compound  space group  case  theory  remark  result
quartz (silicon dioxide)  P3_221  S–Ga complex (S_O–Ga_Si), charge -1, atom: S with 1 Si at 2.04 Å and 1 Ga at 2.20 Å, part of the defect  r²SCAN  -  net Bader charge on S in the ground state -1.23 e
pristine surface of amorphous Al2O3  -  S atom (in SH; bonded to H, and to Al of the surface) of reacted H2S (split into SH (on Al) and H (on O)), coverage 0.90 per nm²  r2SCAN on r2SCAN+rVV10 geometries  one small patch, and a learned potential made the glass; other products may be lower  net Bader charge of the sulfur atom in the ground state -0.74 e; final-state partial charge on S from Bader analysis, including the charge of the core hole -0.36 e; ΔN_Bader of the adsorbate (core-hole state minus ground state, overestimates charge transfer) 0.16
bare AlN(10-10)  -  S atom (bonded to H and C, and to Al of the surface) of intact adsorbed EtSH, coverage 1.08 per nm²  r2SCAN on r2SCAN+rVV10 geometries  at best metastable, as a reacted form is lower  net Bader charge of the sulfur atom in the ground state -0.19 e; final-state partial charge on S from Bader analysis, including the charge of the core hole -0.18 e; ΔN_Bader of the adsorbate (core-hole state minus ground state, overestimates charge transfer) 0.22